Q: What does r2SCAN give for a Zn atom (with a share of the trapped electrons; neighbours O at 1.92 and 2.05 Å; nearest metal Zn at 2.41 Å; 1.84 Å from the defect) at an O vacancy holding one H (charge -1; as H on metal; the missing O was bonded to 4 Zn; nearest metals Zn at 1.6 Å, Zn at 1.8 Å, Zn at 1.8 Å, Zn at 2.5 Å and Zn at 3.4 Å) in amorphous gallium-zinc oxide (1:5 Ga:Zn) (remark: not checked against measurements; a learned potential made the glass; metals trap two of the electrons, and in HSE06 such forms are almost never as stable as charge +1; without the cell's charged background, about 0.2 eV higher per unit of positive charge; with the core hole its sign may differ)?
A: The initial-state ΔBE(Zn 1s) vs. the Zn mean in the defect-free film is 0.85 eV and the initial-state Zn 1s core-level shift (CLS) from the same atom's binding energy in the pristine structure is 0.81 eV.

Q: What does r2SCAN give for a Zn atom (bonded to 4 O; 3.60 Å from the defect) at interstitial H (charge +1; as a hydroxyl; nearest metals Zn at 2.4 Å, Zn at 2.5 Å, In at 2.6 Å, In at 2.7 Å and In at 2.7 Å) in amorphous In-Zn oxide (In:Zn = 1:3) (remark: not checked against measurements; a learned potential made the glass; without the cell's charged background, about 0.2 eV higher per unit of positive charge; with the core hole its sign may differ)?
A: The initial-state ΔBE(Zn 1s) vs. the Zn mean in the defect-free film is -0.01 eV and the initial-state Zn 1s core-level shift (CLS) from the same atom's binding energy in the pristine structure is 0.01 eV.

Q: What does r2SCAN give for a Zn atom (bonded to 4 O; 2.04 Å from the defect) at an O vacancy (charge 0; the missing O was bonded to 4 Zn; nearest metals Zn at 1.6 Å, Zn at 1.7 Å, Zn at 1.8 Å, Zn at 2.0 Å and Zn at 3.4 Å) in amorphous In-Zn oxide (In:Zn = 1:5) (remark: not checked against measurements; a learned potential made the glass; with the core hole its sign may differ)?
A: The initial-state ΔBE(Zn 1s) vs. the Zn mean in the defect-free film is 0.48 eV and the initial-state Zn 1s core-level shift (CLS) from the same atom's binding energy in the pristine structure is 0.14 eV.

Q: What does r2SCAN give for a Zn atom (bonded to 4 O; 3.55 Å from the defect) at an O vacancy with one H 2.8 Å away (charge -1; as H on metal; the missing O was bonded to 2 Ga and 1 Zn; the metals nearest to the vacant site are Ga at 1.5 Å, Ga at 1.5 Å, Zn at 2.6 Å, Ga at 3.5 Å and Zn at 3.5 Å) in amorphous gallium-zinc oxide (2:1 Ga:Zn) (remark: not checked against measurements; a learned potential made the glass; metals trap two of the electrons; without the cell's charged background, about 0.2 eV higher per unit of positive charge; with the core hole its sign may differ)?
A: The initial-state ΔBE(Zn 1s) vs. the Zn mean in the defect-free film is -0.23 eV and the initial-state Zn 1s core-level shift (CLS) from the same atom's binding energy in the pristine structure is 0.15 eV.

Task: estimate the r2SCAN result for a Zn atom (bonded to 5 O; 3.65 Å from the defect) at interstitial H (charge -1; as a hydroxyl; nearest metals Zn at 2.2 Å, Zn at 2.4 Å, In at 2.5 Å, Zn at 2.7 Å and In at 2.7 Å) in amorphous In-Ga-Zn oxide (In:Ga:Zn = 5:1:6) (remark: not checked against measurements; a learned potential made the glass; it may ionize in a larger cell; metals trap two of the electrons, and in HSE06 such forms are almost never as stable as charge +1; without the cell's charged background, about 0.2 eV higher per unit of positive charge; with the core hole its sign may differ).
Answer: initial-state ΔBE(Zn 1s) vs. the Zn mean in the defect-free film -0.16 eV and initial-state Zn 1s core-level shift (CLS) from the same atom's binding energy in the pristine structure 0.15 eV

Q: What does r2SCAN give for a Zn atom (bonded to 4 O; 3.74 Å from the defect) at an O vacancy (charge 0; the missing O was bonded to 1 Ga and 2 Zn; nearest metals Zn at 1.4 Å, Ga at 1.7 Å, Zn at 1.9 Å, Ga at 3.1 Å and Ga at 3.4 Å) in amorphous gallium-zinc oxide (1:1 Ga:Zn) (remark: not checked against measurements; a learned potential made the glass; with the core hole its sign may differ)?
A: The initial-state ΔBE(Zn 1s) vs. the Zn mean in the defect-free film is 0.09 eV and the initial-state Zn 1s core-level shift (CLS) from the same atom's binding energy in the pristine structure is 0.05 eV.

Task: estimate the r2SCAN result for a Zn atom (bonded to 4 O; 3.57 Å from the defect) at interstitial H (charge -1; as H on metal; nearest metals Zn at 1.6 Å, Zn at 1.9 Å, Zn at 2.7 Å, Ga at 2.9 Å and Zn at 3.3 Å) in amorphous In-Ga-Zn oxide (In:Ga:Zn = 1:3:6) (remark: not checked against measurements; a learned potential made the glass; usually not the lowest form at this charge; includes a lasting rearrangement of the glass; without the cell's charged background, about 0.2 eV higher per unit of positive charge; with the core hole its sign may differ).
Answer: initial-state ΔBE(Zn 1s) vs. the Zn mean in the defect-free film 0.04 eV and initial-state Zn 1s core-level shift (CLS) from the same atom's binding energy in the pristine structure -0.26 eV

Q: What does r2SCAN give for a Zn atom (bonded to 4 O; 2.03 Å from the defect) at an O vacancy (charge +2; the missing O was bonded to 2 In and 2 Zn; nearest metals Zn at 2.0 Å, In at 2.2 Å, Zn at 2.3 Å, In at 2.4 Å and In at 3.6 Å) in amorphous indium-zinc oxide (2:1 In:Zn) (remark: not checked against measurements; a learned potential made the glass; includes a lasting rearrangement of the glass; without the cell's charged background, about 0.2 eV higher per unit of positive charge; with the core hole its sign may differ)?
A: The initial-state ΔBE(Zn 1s) vs. the Zn mean in the defect-free film is 0.28 eV and the initial-state Zn 1s core-level shift (CLS) from the same atom's binding energy in the pristine structure is 0.13 eV.

Task: estimate the r2SCAN result for a Zn atom (bonded to 4 O; 3.63 Å from the defect) at an O vacancy (charge +2; the missing O was bonded to 1 In, 1 Ga and 1 Zn; nearest metals Ga at 1.9 Å, Zn at 2.0 Å, In at 2.6 Å, Ga at 3.3 Å and Ga at 3.3 Å) in amorphous In-Ga-Zn oxide (In:Ga:Zn = 2:1:2) (remark: not checked against measurements; a learned potential made the glass; includes a lasting rearrangement of the glass; without the cell's charged background, about 0.2 eV higher per unit of positive charge; with the core hole its sign may differ).
Answer: initial-state ΔBE(Zn 1s) vs. the Zn mean in the defect-free film -0.12 eV and initial-state Zn 1s core-level shift (CLS) from the same atom's binding energy in the pristine structure 0.27 eV

Task: estimate the r2SCAN result for a Zn atom (bonded to 4 O; 3.07 Å from the defect) at an O vacancy with one H 3.1 Å away (charge -1; as H on metal; the missing O was bonded to 2 Ga and 1 Zn; the metals nearest to the vacant site are In at 1.8 Å, Zn at 2.1 Å, Ga at 2.7 Å, In at 3.0 Å and Ga at 3.1 Å) in amorphous In-Ga-Zn oxide (In:Ga:Zn = 1:1:2) (remark: not checked against measurements; a learned potential made the glass; it may ionize in a larger cell; metals trap two of the electrons, and in HSE06 such forms are almost never as stable as charge +1; without the cell's charged background, about 0.2 eV higher per unit of positive charge; with the core hole its sign may differ).
Answer: initial-state ΔBE(Zn 1s) vs. the Zn mean in the defect-free film -0.22 eV and initial-state Zn 1s core-level shift (CLS) from the same atom's binding energy in the pristine structure -0.14 eV

Task: estimate the r2SCAN result for a Zn atom (bonded to 4 O; 3.68 Å from the defect) at an O vacancy holding two H (charge 0; as two H on metals; the missing O was bonded to 1 In and 3 Zn; nearest metals Zn at 1.8 Å, In at 1.8 Å, Zn at 2.2 Å, Zn at 2.7 Å and In at 3.2 Å) in amorphous indium-zinc oxide (1:2 In:Zn) (remark: not checked against measurements; a learned potential made the glass; with the core hole its sign may differ).
Answer: initial-state ΔBE(Zn 1s) vs. the Zn mean in the defect-free film 0.14 eV and initial-state Zn 1s core-level shift (CLS) from the same atom's binding energy in the pristine structure 0.15 eV

Q: What does r2SCAN give for a Zn atom (bonded to 3 O and 1 H; to 4 O without the defect; 1.76 Å from the defect) at an O vacancy with one H 3.9 Å away (charge -1; as H on metal; the missing O was bonded to 1 Ga and 3 Zn; the metals nearest to the vacant site are Zn at 1.5 Å, Zn at 1.6 Å, Zn at 1.8 Å, Zn at 2.0 Å and Zn at 3.3 Å) in amorphous Ga-Zn oxide (Ga:Zn = 1:2) (remark: not checked against measurements; a learned potential made the glass; metals trap two of the electrons, and in HSE06 such forms are almost never as stable as charge +1; without the cell's charged background, about 0.2 eV higher per unit of positive charge; with the core hole its sign may differ)?
A: The initial-state ΔBE(Zn 1s) vs. the Zn mean in the defect-free film is 0.44 eV and the initial-state Zn 1s core-level shift (CLS) from the same atom's binding energy in the pristine structure is 0.21 eV.

Q: What does r2SCAN give for a Zn atom (bonded to 4 O; 3.18 Å from the defect) at an O vacancy holding one H (charge -1; as H on metal; the missing O was bonded to 1 Ga and 2 Zn; nearest metals Zn at 1.4 Å, Ga at 1.8 Å, Zn at 2.0 Å, Zn at 3.4 Å and In at 3.6 Å) in amorphous phase of In-Ga-Zn-O with 1:1:4 cation stoichiometry (remark: not checked against measurements; a learned potential made the glass; it may ionize in a larger cell; metals trap two of the electrons, and in HSE06 such forms are almost never as stable as charge +1; without the cell's charged background, about 0.2 eV higher per unit of positive charge; with the core hole its sign may differ)?
A: The initial-state ΔBE(Zn 1s) vs. the Zn mean in the defect-free film is -0.48 eV and the initial-state Zn 1s core-level shift (CLS) from the same atom's binding energy in the pristine structure is 0.04 eV.

Task: estimate the r2SCAN result for a Zn atom (bonded to 5 O; to 4 O without the defect; 3.70 Å from the defect) at an O vacancy with one H 3.9 Å away (charge -1; as H on metal; the missing O was bonded to 1 In and 2 Ga; the metals nearest to the vacant site are In at 1.4 Å, Ga at 1.7 Å, Zn at 2.2 Å, Ga at 2.8 Å and Zn at 3.6 Å) in amorphous phase of In-Ga-Zn-O with 1:2:1 cation stoichiometry (remark: not checked against measurements; a learned potential made the glass; metals trap two of the electrons, and in HSE06 such forms are almost never as stable as charge +1; without the cell's charged background, about 0.2 eV higher per unit of positive charge; with the core hole its sign may differ).
Answer: initial-state ΔBE(Zn 1s) vs. the Zn mean in the defect-free film -0.28 eV and initial-state Zn 1s core-level shift (CLS) from the same atom's binding energy in the pristine structure -0.22 eV

Task: estimate the r2SCAN result for a Zn atom (bonded to 4 O; 3.07 Å from the defect) at interstitial H (charge +1; as a hydroxyl; nearest metals Ga at 2.3 Å, Zn at 2.3 Å, Ga at 2.6 Å, Ga at 2.7 Å and Ga at 2.8 Å) in amorphous gallium-zinc oxide (5:1 Ga:Zn) (remark: not checked against measurements; a learned potential made the glass; includes a lasting rearrangement of the glass; without the cell's charged background, about 0.2 eV higher per unit of positive charge; with the core hole its sign may differ).
Answer: initial-state ΔBE(Zn 1s) vs. the Zn mean in the defect-free film -0.15 eV and initial-state Zn 1s core-level shift (CLS) from the same atom's binding energy in the pristine structure -0.15 eV

Task: estimate the r2SCAN result for a Zn atom (bonded to 4 O; to 5 O without the defect; 2.53 Å from the defect) at an O vacancy holding one H (charge -1; as H on metal; the missing O was bonded to 2 In, 1 Ga and 1 Zn; nearest metals In at 2.0 Å, In at 2.2 Å, Zn at 2.5 Å, Ga at 3.0 Å and Zn at 3.1 Å) in amorphous In-Ga-Zn oxide (In:Ga:Zn = 2:1:3) (remark: not checked against measurements; a learned potential made the glass; metals trap two of the electrons, and in HSE06 such forms are almost never as stable as charge +1; without the cell's charged background, about 0.2 eV higher per unit of positive charge; with the core hole its sign may differ).
Answer: initial-state ΔBE(Zn 1s) vs. the Zn mean in the defect-free film 0.34 eV and initial-state Zn 1s core-level shift (CLS) from the same atom's binding energy in the pristine structure 0.20 eV